Calculated properties

surface reaction AlCl₃* → AlCl₂* + Cl* on IrAl (110), Al/Ir-terminated, carrying 7.8 Cl per nm² beforehand, lateral cell area: 1.02 nm² | r²SCAN+rVV10//rev-vdW-DF2 (remark: the same calculation in rev-vdW-DF2 missed its lab check on clean surfaces' barriers; the layer rearranges into a higher form than its reference, and a lower one may exist; only an estimate, as no saddle converged) | transition-state energy relative to the gas-phase reactant: 0.95 eV
hydrolysis of the Si–N bond in the silicon nitride cluster model Si(NH₂)₂(OH)-NHSiH₃ by water in aqueous solution, 1 further explicit water, in pure water, associative path | DLPNO-CCSD(T)/CBS//B3LYP-D4 plus ωB97M-V/SMD solvation (remark: this method missed its lab check) | product-complex free energy at 25 °C, referenced to the free reactants: -29.8 kJ mol⁻¹
interstitial O close to the a-Al₂O₃/(2̄01)-oriented β-Ga₂O₃ interface, 4.2 Å into the β-Ga2O3 from interface 1, bonded to 2 O at charge +2, bonded to 3 Ga at charge -2 | HSE06 (remark: one site in one model; a metastable level; this method missed its lab check) | thermodynamic transition level ε(0/-1) relative to the β-Ga₂O₃ VBM: 3.49 eV | transition level below conduction band of β-Ga2O3 (0/-1): 0.70 eV | 0/-1 CTL referenced to the VBM of amorphous Al₂O₃: 2.80 eV | (0/-1) charge transition level below the CBM of amorphous Al₂O₃: 2.64 eV
(101) face of α-cristobalite (SiO₂) bearing 4.9 single silanols (≡Si–OH) per square nanometre, reaction In-O-H* + ZnEt2 → In-O-ZnEt* + C2H6 (next cycle's ligand exchange; following O-H* + InMe3 → O-InMe2* + CH4 and then O-InMe2* + H2O → O-InMe(OH)* + CH4 and then O-InMe(OH)* + H2O → O-In(OH)2* + CH4; the grafted In is bonded to one O and one OH of the surface), lateral cell size 1.63 nm² | HSE06-D3(BJ)//r²SCAN+rVV10 (remark: the starting surface has a lower form) | theoretical band gap of the thin slab before the reaction step (surface states included): 6.17 eV | vacuum-aligned highest occupied eigenvalue of the initial slab: -8.50 eV | vacuum-aligned lowest empty level of the slab before the surface reaction: -2.33 eV | theoretical band gap of the thin slab at the transition state (surface states included): 3.46 eV